First-principles data

PyBaMM predicts that LiMnO4P (Pnma) (cutoff: 4.4, rate: 1, voltage: 3.67, barrier: 0.35) has an energy delivered per kg of cathode in the simulated cell of 618 Wh/kg, a charge delivered per g of cathode in the simulated cell of 169 mAh/g and a mean voltage on discharge in the simulated cell of 3.65 V.